First-principles data

C5H10Cl2CuN4 [P-1, triclinic] by r2SCAN+rVV10 => other spins edge below the valence band top 0.00 eV, other spins edge above the conduction band bottom 2.26 eV
CsEuCr2O8 [P-3m1, trigonal] by r2SCAN meta-GGA => other spins edge below the valence band top 0.37 eV, other spins edge above the conduction band bottom 2.08 eV
AgMnF4 [I41md] by r2SCAN+U => other spins edge below the valence band top 0.35 eV, other spins edge above the conduction band bottom 1.80 eV
K3Ac3PaS8 [R-3m] by r2SCAN+rVV10 => other spins edge below the valence band top 2.40 eV, other spins edge above the conduction band bottom 0.08 eV